First-principles data

1. orthorhombic Ca3VN3 (Cmcm): r2SCAN calculated bandgap energy 1.06 eV
2. orthorhombic TiV2SiC4 (Pmm2): PET-MAD-S 1.6 (machine-learned potential) bulk modulus K 206 GPa
3. orthorhombic RuGa2 (Fddd), (100) plane strained biaxially by +2%, remaining dimensions unchanged: SCAN calculated bandgap energy 0.15 eV [experiment: unstrained RuGa2 (Fddd): optical gap = 0.85 eV (298 K)]
4. rhombohedral NaSbSe2 (R-3m): HSE06 (remark: without LO-TO splitting) highest Γ-point phonon frequency 196 1/cm
5. body-centered cubic niobium, +1.5% [001] uniaxial strain, lateral dimensions fixed: BLYP ρλ figure of merit for basal-plane transport 4.027 10⁻¹⁶ Ω m², product of resistivity and electron mean free path along the c direction 4.064 10⁻¹⁶ Ω m², total energy per atom referenced to zero strain 2.110 meV per atom, uniaxial stress σ (positive in tension) 3.117 GPa
6. trigonal RbCdInI6 (P312): PBEsol lowest optical phonon frequency at Γ (imaginary shown as negative) 25.28 1/cm, ε_∞ (isotropic average) 4.101, directionally averaged long-wavelength refractive index 2.025
7. hexagonal Ti4GaC2Se (P-6m2): HSE06 cell volume per atom 13.4 Å³/atom
8. triclinic C2F6O3 (P-1): HSE06+D3(BJ) calculated minimum direct energy gap 7.828 eV
9. Cd5STe4 (I-4), +2.25% shear strain between [001] and [110]: HSE06 calculated bandgap energy 1.49 eV
10. monoclinic ordered K1.5Na0.5N2Br (Cm): HSE06 cell volume per atom 24.7 Å³/atom
11. orthorhombic ordered ZrSe0.5S0.5 (Imma): HSE06 mean density of states in a window of roughly ±0.2 eV centred on E_F 0.613 states/eV per atom
12. monoclinic Zn3Al3SbAs2Se3 (Cm): LDA electron effective mass m* 0.11 mₑ